orthorhombic ZrRhP (space group Pnma); r²SCAN; mismatch between the filled Rh d states and copper's: 0.74 eV
hexagonal ScRhP (space group P-62m); r²SCAN; mismatch between the filled Rh d states and copper's: 0.67 eV